r2SCAN+rVV10 run on Ag4Co3ReTe16 (P-1) (remark: the magnetic order is undecided) finished: magnetization M = 0.0 Bohr magnetons per atom
DFT-r2SCAN run on NbMoO4 (P21) finished: volume per atom = 11 Å³ per atom
a learned potential, on a structure that the potential relaxed and DFT didn't run on IO7SeTl (P-1) finished: V_MLIP (MLIP-relaxed geometry, not DFT-relaxed) = 15.77 Å³ per atom, formation energy from a machine-learning potential on its own relaxed structure without DFT relaxation = -0.595 eV atom⁻¹, ΔE_MLIP vs. competing phases (MLIP-relaxed, not DFT-relaxed) = 17 meV/atom
r2SCAN+rVV10 run on Ag2Cs2Te4Ti (P42/mcm) finished: ρ = 5.46 g/cm3, E_coh = 3.40 eV atom⁻¹
DFT-r2SCAN run on HfRh (Pm-3m) finished: computed energy gap = 0.0 eV [experiment: HfRh (phase not stated): band gap = 0 eV (a metal, no gap)]
the study of a defect (r2SCAN, against HSE06's band edges) run on Ba5O6Sr (C2/m), Ne interstitial (Ne_i) finished: ΔHf of the defect at EF = E_VBM + Eg/2 in its most favorable growth limit = 1.96 eV, energy to form the interstitial from its elemental reservoir at a mid-gap Fermi level = 1.96 eV
DFT-r2SCAN run on Al3PSe3 (Cmc21) finished: compression modulus = 53 GPa
HSE06, as a correction to r2SCAN+rVV10 run on BaCuO3ScSrTe(001) (P4/nmm) finished: ionization energy (HSE06) = 2.27 eV, E_vac − E_CBM (HSE06, most stable face) = -0.08 eV